Calculated properties

r2SCAN gives the interface between crystalline IrMo and amorphous ZrO₂, with 4.5 O/nm² at the interface (remark: a learned potential made the glass) an electrode work function (WF) after interface cleavage of 5.573 eV and an unrelaxed work of separation of 3.158 J m-2.
r2SCAN gives the interface between largely disordered Ru₃Sr and amorphous Al₂O₃, with 7 O/nm² at the interface (remark: a learned potential made the glass) an electrode work function (WF) after interface cleavage of 2.688 eV.
r2SCAN predicts that the interface between largely disordered Au₃Ba and amorphous ZrO₂, with 7 O/nm² at the interface (remark: a learned potential made the glass) has an electrode work function (WF) after interface cleavage of 3.449 eV.
r2SCAN gives the interface between crystalline V and amorphous HfO₂, with 2 O/nm² at the interface (remark: a learned potential made the glass) an electrode work function (WF) after interface cleavage of 4.723 eV and an unrelaxed work of separation of 3.379 J m-2.
r2SCAN predicts that the interface between crystalline Hf₃TiC₄ and amorphous Al₂O₃ (remark: a learned potential made the glass) has an electrode work function (WF) after interface cleavage of 4.124 eV and an unrelaxed work of separation of 1.523 J m-2.
r2SCAN predicts that the interface between crystalline MoTi and amorphous HfSiO₄, with 7 O/nm² at the interface (remark: a learned potential made the glass) has an electrode work function (WF) after interface cleavage of 4.760 eV and an unrelaxed work of separation of 1.847 J m-2.
r2SCAN gives the interface between largely disordered La₃W and amorphous HfO₂ (remark: a learned potential made the glass) an electrode work function (WF) after interface cleavage of 2.736 eV and an unrelaxed work of separation of 3.618 J m-2.
r2SCAN gives the interface between crystalline W₃Tc and amorphous HfO₂, with 2 O/nm² at the interface (remark: a learned potential made the glass) an electrode work function (WF) after interface cleavage of 4.784 eV and an unrelaxed work of separation of 3.564 J m-2.
r2SCAN gives La on amorphous ZrO2 (remark: a learned potential made the glass) an electrode work function (WF) after interface cleavage of 2.820 eV.
r2SCAN predicts that the interface between largely disordered NiSr and amorphous HfO₂ (remark: a learned potential made the glass) has an electrode work function (WF) after interface cleavage of 2.636 eV and an unrelaxed work of separation of 2.832 J m-2.
r2SCAN gives the interface between largely disordered CuHf and amorphous HfO₂, with 2 O/nm² at the interface (remark: a learned potential made the glass) an electrode work function (WF) after interface cleavage of 3.767 eV and an unrelaxed work of separation of 3.682 J m-2.
r2SCAN predicts that the interface between largely disordered PtZr and amorphous HfSiO₄ (remark: a learned potential made the glass) has an electrode work function (WF) after interface cleavage of 3.468 eV and an unrelaxed work of separation of 2.475 J m-2.
r2SCAN predicts that the interface between Sc₃Nb and amorphous Al₂O₃ (remark: a learned potential made the glass) has an electrode work function (WF) after interface cleavage of 3.017 eV and an unrelaxed work of separation of 4.571 J m-2.
r2SCAN gives the interface between crystalline HfVN₂ and amorphous Al₂O₃, with 7 O/nm² at the interface (remark: a learned potential made the glass) an electrode work function (WF) after interface cleavage of 5.582 eV.
r2SCAN gives the interface between crystalline HfAlN₂ and amorphous HfO₂, with 4.5 O/nm² at the interface (remark: a learned potential made the glass) an electrode work function (WF) after interface cleavage of 5.418 eV.
r2SCAN gives the interface between crystalline MoTiN₂ and amorphous HfO₂, with 2 O/nm² at the interface (remark: a learned potential made the glass) an electrode work function (WF) after interface cleavage of 4.850 eV and an unrelaxed work of separation of 3.823 J m-2.
r2SCAN gives the interface between crystalline W₃TaN₄ and amorphous ZrO₂, with 7 O/nm² at the interface (remark: a learned potential made the glass) an electrode work function (WF) after interface cleavage of 6.482 eV.
r2SCAN predicts that the interface between crystalline Os₃V and amorphous ZrO₂, with 7 O/nm² at the interface (remark: a learned potential made the glass) has an electrode work function (WF) after interface cleavage of 5.837 eV and an unrelaxed work of separation of 1.741 J m-2.
r2SCAN gives the interface between crystalline NbScN₂ and amorphous Al₂O₃ (remark: a learned potential made the glass) an electrode work function (WF) after interface cleavage of 2.420 eV and an unrelaxed work of separation of 1.577 J m-2.
r2SCAN gives the interface between crystalline Cr and amorphous HfO₂, with 2 O/nm² at the interface (remark: a learned potential made the glass) an electrode work function (WF) after interface cleavage of 4.985 eV and an unrelaxed work of separation of 2.945 J m-2.
r2SCAN gives the interface between crystalline Nb₃Zr and amorphous Al₂O₃, with 7 O/nm² at the interface (remark: a learned potential made the glass) an electrode work function (WF) after interface cleavage of 3.953 eV and an unrelaxed work of separation of 1.956 J m-2.
r2SCAN predicts that largely disordered Pd3Ba on amorphous HfO2 with 4.5 O/nm² between them (remark: a learned potential made the glass) has an electrode work function (WF) after interface cleavage of 3.381 eV.
r2SCAN gives the interface between largely disordered La₃Y and amorphous ZrO₂, with 7 O/nm² at the interface (remark: a learned potential made the glass) an electrode work function (WF) after interface cleavage of 2.730 eV.
r2SCAN predicts that the interface between crystalline Ta₃Pt and amorphous HfSiO₄, with 4.5 O/nm² at the interface (remark: a learned potential made the glass) has an electrode work function (WF) after interface cleavage of 4.807 eV and an unrelaxed work of separation of 2.247 J m-2.